Computed values

compound; symmetry; system; theory; remark; result
rutile SnO2; P42/mnm; Mg on Sn's site, net spin 1 μB at charge -1 and 0 μB at charge -2; HSE06 + one-dimensional multiphonon theory; "the carrier moves to other atoms on the way, and a lower barrier may exist; near or past the s-wave limit, so it only shows fast capture; such values missed their lab check badly, and real capture can be far faster"; "hole capture cross-section σ_p at room temperature via direct multiphonon emission, defect charge q = -2 before capture 3.1e-13 cm²; hole capture cross-section σ_p at 150 K via direct multiphonon emission, defect charge q = -2 before capture 5.3e-13 cm²; hole capture cross-section σ_p at 450 K via direct multiphonon emission, defect charge q = -2 before capture 2.6e-13 cm²; direct multiphonon rate coefficient for hole capture at room temperature into the defect with initial charge q = -2 3e-06 cm³/s; local Arrhenius activation energy of the cross-section for capturing a hole at charge -2, near 300 K -0.01 eV"
m-HfO2; -; C–Si defect pair (CO–SiHf), O site in a shell of 4 Hf, mean radius 2.20 Å, charge states +2 and +1 with net moments of 0 μB and 1 μB respectively, the +2 state being metastable; r2SCAN + one-dimensional multiphonon theory with HSE06 coupling; "it has rearranged away from the named sites; one charge is never the lowest (negative U); other routes probably dominate; depends on where the coupling is taken; such values missed their lab check badly, and real capture can be far faster"; direct nonradiative multiphonon electron capture cross section at room temperature, initial charge state +2 1.7e-21 cm²
alpha-quartz SiO2; P3221; P on Si's site next to Sn on Si's site, net spin 1 μB at charge 0 and 0 μB at charge -1, in a metastable form at charge 0; DD-r2SCAN + one-dimensional multiphonon theory with HSE06 coupling; "one vibration describes it poorly; such values missed their lab check badly, and real capture can be far faster"; direct nonradiative multiphonon electron capture cross section at room temperature, initial charge state 0 9.5e-21 cm²
monoclinic ZrO2; P21/c; Ti on Zr's site, net spin 1 μB at charge +1 and 0 μB at charge 0; HSE06 + one-dimensional multiphonon theory; "the same atoms are lower as another defect; the host also self-traps holes; from an extrapolated curve; such values missed their lab check badly, and real capture can be far faster"; "hole capture cross-section σ_p at room temperature via direct multiphonon emission, defect charge q = 0 before capture 1.4e-15 cm²; hole capture cross-section σ_p at 150 K via direct multiphonon emission, defect charge q = 0 before capture 4.2e-16 cm²; hole capture cross-section σ_p at 450 K via direct multiphonon emission, defect charge q = 0 before capture 2.9e-15 cm²; direct multiphonon rate coefficient for hole capture at room temperature into the defect with initial charge q = 0 9.2e-09 cm³/s; local Arrhenius activation energy of the cross-section for capturing a hole at charge 0, near 300 K 0.05 eV"